DFT results

Q: What does HSE give for C9H13N3O4 (space group P-1)?
A: The computed energy gap is 4.04 eV.

Task: estimate the HSE result for AmS3 (space group P21/m).
Answer: computed energy gap 0.00 eV

Task: estimate the HSE result for Ba2HIO6 (space group Cm).
Answer: computed energy gap 4.24 eV

Q: What does HSE give for KTmS2 (space group R-3m) (remark: 4f levels left out)?
A: The computed energy gap is 3.32 eV.

Q: What does HSE give for C4H14F6N2O6P2U2 (space group P21/c)?
A: The computed energy gap is 3.37 eV.

Task: estimate the HSE result for ZnGaON (space group P1).
Answer: computed energy gap 0.48 eV

Task: estimate the r²SCAN result for La2MnAgN (space group P4/mmm).
Answer: computed energy gap 0.00 eV

Q: What does HSE give for PbCd(SeO4)2 (space group R-3)?
A: The computed energy gap is 5.07 eV.

Task: estimate the HSE result for KCaBeF5 (space group C2/c).
Answer: computed energy gap 9.11 eV

Q: What does r2SCAN+rVV10 give for CsEuI3 (space group P4/mbm)?
A: The computed energy gap is 1.45 eV.

Task: estimate the r2SCAN+rVV10 result for Rb2LaScSe4 (space group P2/m).
Answer: computed energy gap 1.99 eV

Task: estimate the r²SCAN result for MnFe2GeH (space group P4/mmm).
Answer: computed energy gap 0.00 eV

Task: estimate the HSE result for CrSnSe2 (space group P1).
Answer: computed energy gap 1.21 eV

Q: What does GW (G₀W₀@HSE06) give for antiperovskite Sr3SnO?
A: The computed energy gap is 0.38 eV.

Q: What does HSE give for Pu2C2Cl (space group C2/c)?
A: The computed energy gap is 0.00 eV.

Task: estimate the HSE result for NaMnPaN3 (space group C2/m).
Answer: computed energy gap 1.40 eV

Q: What does HSE give for SrCeBr6 (space group C2/c)?
A: The computed energy gap is 2.57 eV.

Q: What does r²SCAN give for T2-V5SiB2?
A: The computed energy gap is 0.00 eV.

Q: What does HSE give for KInGa2Cl8 (space group P-3m1)?
A: The computed energy gap is 4.55 eV.

Task: estimate the HSE result for KScCrCl6 (space group C2/c).
Answer: computed energy gap 3.22 eV

Task: estimate the r²SCAN result for Y3Pt5Cu2 (space group P4/mbm).
Answer: computed energy gap 0.00 eV

Q: What does HSE give for Na2MgSn2S6 (space group C2/m)?
A: The computed energy gap is 2.58 eV.

Q: What does HSE give for Cu2GaTe2S (space group Cc)?
A: The computed energy gap is 0.00 eV.

Q: What does HSE give for C8H6F3N5O2 (space group P-1)?
A: The computed energy gap is 4.33 eV.